MgZn₂Te₃ (space group P3m1, #156), under biaxial strain of +0.8% in the (112̄0) plane by DFT (PBEsol) => strain energy E_s 0.868 meV/atom, mean in-plane normal stress in the tension-positive convention 0.638 GPa